[r2SCAN] CCrNTi (P1̄), neutral vacancy on the titanium sublattice (next to 2 C and 4 N), 32-atom supercell (remark: doubtful: the result may owe much to the strain of another method's geometry): electronic density of states near the Fermi level (within about 0.4 eV) = 0.341 states/eV per atom, spin polarization P close to the Fermi level = -12.07 %, total magnetic moment per cell = 0.622 μ_B
[HSE06] intermetallic WMo₃ (Pm3̄n): electronic density of states near the Fermi level (within about 0.4 eV) = 0.404 states/eV per atom
[r²SCAN+rVV10] intermetallic TiMn₂Pt (P4/mmm): electronic density of states near the Fermi level (within about 0.4 eV) = 0.907 states/eV per atom, largest atomic spin magnetic moment = 3.728 μ_B
[r²SCAN+rVV10] TiMo6Co (C2/m), neutral Mo vacancy (next to 2 Co, 10 Mo and 2 Ti), 24-atom cell: electronic density of states near the Fermi level (within about 0.4 eV) = 0.802 states/eV per atom, spin polarization P close to the Fermi level = 7.10 %, total magnetic moment per cell = 6.044 μ_B, largest atomic spin magnetic moment = 1.846 μ_B